An O atom (bonded to 2 In and 1 Zn; 3.53 Å from the defect) at an O vacancy (charge +2; the missing O was bonded to 1 In, 1 Ga and 1 Zn; nearest metals Ga at 2.1 Å, Zn at 2.1 Å, In at 2.5 Å, Ga at 3.0 Å and Zn at 3.4 Å) in amorphous-phase InGaZnO4 was studied in HSE06 on r2SCAN geometries (remark: such values missed their lab check; a learned potential made the glass), where its nuclear quadrupole coupling constant C_Q of ¹⁷O equals 5.34 MHz.